r2SCAN on HSE06 geometries run on wurtzite GaN (space group P63mc), Zn on Ga's site next to Zn on Ga's site, charge -1, spin 1/2, about Cs symmetry, nucleus: Ga with 4 N at 1.93 to 1.95 Å, 1.93 Å from the atom with the most spin finished: ⁶⁹Ga quadrupole coupling constant = -4.67 MHz, Voronoi spin population of the atom = -0.004 electrons